Calculated properties

| formula | symmetry | system | functional | work function [eV] |
|---|---|---|---|---|
| Ni2InGa2 | - | film with its surfaces parallel to the (10-10) planes, about 11 Å thick, orientation given in the ordered crystal's axes, with aluminum in place of the outermost gallium | PBEsol | 4.7 |
| V4Pd (0 1 0) | Fmmm, orthorhombic | thickness t = 8.5 Å | vdW-DF | 4.4 |
| ordered InP0.25As0.75 (11-20) | R-3m, rhombohedral | thickness t = 9.9 Å | MS0 | 4.7 |
| Cu8Al3 (1 0 0) | C2/m, monoclinic | thickness t = 8.0 Å | HSE06 | 4.3 |
| WCr5 | C2/m | (100) surface, 8.6 Å film | vdW-DF-cx | 4.4 |
| Hf6Si2P (10-10) | P-62m, hexagonal | thickness t = 18.6 Å | r²SCAN | 3.9 |
| Ti3Te (1 1 1) | Pm-3m, cubic | thickness t = 14.1 Å | mBEEF | 3.8 |
| LaPdAuSn2 (1 0 0) | P4/nmm, tetragonal | thickness t = 6.9 Å | HSE06 | 4.1 |